First-principles data

At the r2SCAN+rVV10 level, Ba2La3Se6 (C2/m, No. 12) shows a dNN(La–Se) of 3.03 Å and a dNN(Ba–Se) of 3.26 Å. According to r2SCAN meta-GGA, CaScAl4 (F-43m, No. 216) has a nearest-neighbour Al–Al distance of 2.73 Å, a dNN(Ca–Al) of 3.22 Å and a dNN(Sc–Al) of 3.22 Å. According to r2SCAN meta-GGA, Ca3Rh4Ga4 (I-43m, No. 217) has a dNN(Rh–Ga) of 2.37 Å and a dNN(Ca–Ga) of 3.11 Å. According to r2SCAN+U, Ba3Pu4O12 (C2/m) has a dNN(Pu–O) of 2.12 Å and a dNN(Ba–O) of 2.82 Å.